First-principles data

PBEsol run on intermetallic LaAu2Pb2 in I4/mmm finished: E_form = -0.31 eV per atom
EAM (force field) run on intermetallic CoMo3 in Immm, ε = +1% along [001], all other strain components zero (remark: without LO-TO splitting) finished: highest Γ-point phonon frequency = 263 cm-1
rMS-RPBEl run on TiIrAgCu in F-43m finished: E_form = -0.17 eV per atom
HISS+SOC run on AuTlBr4 (gold thallium bromide) in C2/m finished: theoretical energy gap = 1.86 eV
PET-OMAD-S (machine-learned potential) run on SrAgI5Br in P1 finished: volume = 40.2 Å3/atom
r2SCAN+rVV10 run on intermetallic Ta4Mo in I4/m finished: D(E) averaged from about 0.2 eV below to about 0.2 eV above EF = 0.986 states/eV per atom
MS1 run on BaCa2S3 (barium calcium sulfide) in Immm finished: volume = 28.2 Å3/atom
LDA run on Rb2Ga2SiGe in P-6m2, +1% equibiaxial strain in (0001) finished: strain energy Es = 2.295 meV/atom, average in-plane normal stress (+ tensile, − compressive) = 1.265 GPa
HSE06 run on cubic antiperovskite Sr3GeO in Pm-3m (remark: without LO-TO splitting) finished: highest Γ-point phonon frequency = 274 cm-1
r2SCAN+D3(BJ) run on selenium in P3121, [11-20]–[0001] shear strain: +2.25% finished: theoretical energy gap = 1.04 eV; vs experiment: unstrained Se (P3121): band gap 1.79 eV
SevenNet-0 (machine-learned potential) run on intermetallic MgPd5 in P-62m, lattice fixed to that of RuPd5 (remark: without LO-TO splitting) finished: highest Γ-point phonon frequency = 226 cm-1
PET-OMAD-S (machine-learned potential) run on ordered InP0.4As0.6 in Cm, pressure: 1.5 GPa finished: volume = 26.4 Å3/atom
r2SCAN run on LaYBi in P4/nmm finished: D(E) averaged from about 0.4 eV below to about 0.4 eV above EF = 0.886 states/eV per atom
PBEsol run on CsLiZn2P2 (cesium lithium zinc phosphide) in P-3m1 (remark: without LO-TO splitting) finished: highest Γ-point phonon frequency = 334 cm-1
r2SCAN+D3(BJ)+SOC run on Y3Au2Ag in P4/mmm finished: E_form = -0.76 eV per atom
PBEsol run on MnFePt2Ni8 in C2/m finished: net magnetic moment μ = 0.99 μ_B/atom
HSE12s run on Ba2Bi2O2TeS2 in C2/m finished: volume = 27.5 Å3/atom
MACE-MPA-0 (machine-learned potential) run on intermetallic Ti2HfNbRu4 in P4/mmm finished: polycrystalline shear modulus in the Voigt-Reuss-Hill approximation = 68.62 GPa, aggregate Young's modulus Y (VRH) = 184.5 GPa, C11 = 288.3 GPa, C12 = 160.2 GPa, C13 = 145.0 GPa, C33 = 299.4 GPa
HSE12s run on marcasite-type ruthenium dinitride, +4.5% uniaxial deformation along [001] finished: theoretical energy gap = 0.00 eV
HSE03 run on AlBN2 in Pm, pressure: 2.5 GPa finished: theoretical energy gap = 2.40 eV
r2SCAN+rVV10 run on HfTi5Fe4Ni2 in I4/mmm finished: E_form = -0.23 eV per atom
SCAN run on NbSiSb in P4/nmm (remark: doubtful: it includes the strain energy of another functional's geometry) finished: E_form = -0.45 eV per atom
r2SCAN run on KNaIn2Br4 in P2/m finished: lowest zone-center optical phonon frequency (negative if imaginary) = 16.46 cm-1, ε∞ (isotropic average) = 3.687, static refractive index n(0) averaged over directions = 1.920
rMS-RPBEl run on intermetallic WNi2Pd2 in Cm finished: volume = 13.1 Å3/atom
MACE-MPA-0 (machine-learned potential) run on Mg2HgZn3Te6 (magnesium mercury zinc telluride) in P3m1 finished: lowest zone-center optical phonon frequency (negative if imaginary) = 20.31 cm-1
PET-MAD-S 1.6 (machine-learned potential) run on Ga4PAs2Sb in Pmm2 finished: E_form = -0.39 eV per atom
PBEsol run on Sr3Hf2PbO9 in P-3m1 finished: E_form = -2.81 eV per atom
MACE-MPA-0 (machine-learned potential) run on ordered CdS0.6Te0.4 in I-4m2 finished: E_form = -0.56 eV per atom
r2SCAN run on NaBrF2 in P63/mmc, pressure: 16 GPa finished: volume strain εV = -23.75 %
r2SCAN run on LuCuOS in Cmme finished: directional harmonic mean hole mass ⟨1/mh*⟩⁻¹ = 0.493 m0
r2SCAN run on Cu3Au-type PdCu3, pressure: 4.5 GPa (remark: without LO-TO splitting) finished: highest Γ-point phonon frequency = 258 cm-1
SevenNet-l3i5 (machine-learned potential) run on L12 VIr3, +3% uniaxial deformation along [001] (remark: without LO-TO splitting) finished: highest Γ-point phonon frequency = 169 cm-1